{"compound": "PtPdSi2", "space_group": "Pmn2_1", "system": "(001)-plane biaxial strain: -3%", "method": "TPSS", "average DOS within approximately ±0.2 eV of the Fermi level [states/eV per atom]": 0.307}